First-principles data

compound & space group & system & theory & remark & result \\
\hline
2H-MoS2 & P63/mmc & interstitial nitrogen & HSE06 & - & zero phonon line (hole capture at charge -1) 0.75 eV; relaxation energy (hole capture at charge -1) 0.09 eV; mean phonon energy (hole capture at charge -1) 32 meV; lower bound on the Huang Rhys factor (hole capture at charge -1) 2.7; classical barrier to nonradiative capture (hole capture at charge -1) 1.25 eV; emission peak if radiative (hole capture at charge -1) 0.66 eV \\
orthorhombic Al2 Ca2 O9 Sn2 & Pbcn & oxygen vacancy, on the 8d position, fractional coordinates 0.01, 0.23, 0.93 & r²SCAN with HSE06 band edges & further charges may be stable & zero phonon line (hole capture at charge 0) 3.09 eV; relaxation energy (hole capture at charge 0) 1.79 eV; mean phonon energy (hole capture at charge 0) 44 meV; lower bound on the Huang Rhys factor (hole capture at charge 0) 41.0; classical barrier to nonradiative capture (hole capture at charge 0) 0.24 eV; emission peak if radiative (hole capture at charge 0) 1.30 eV \\
Ruddlesden–Popper Sr3Ti2O7 & - & titanium antisite on the strontium site, 4e site (0, 0, 0.18) & DD-RSH-CAM & further charges may be stable & zero phonon line (hole capture at charge +1) 3.66 eV; relaxation energy (hole capture at charge +1) 1.64 eV; mean phonon energy (hole capture at charge +1) 59 meV; lower bound on the Huang Rhys factor (hole capture at charge +1) 27.9; classical barrier to nonradiative capture (hole capture at charge +1) 0.63 eV; emission peak if radiative (hole capture at charge +1) 2.03 eV \\
tetragonal Cu2 Mg1 S4 Ti1 & I-42m & zinc at the copper position & r²SCAN with HSE06 band edges & further charges may be stable & zero phonon line (hole capture at charge 0) 1.63 eV; relaxation energy (hole capture at charge 0) 0.07 eV; emission peak if radiative (hole capture at charge 0) 1.55 eV; emission width at 300 K (hole capture at charge 0) 0.14 eV \\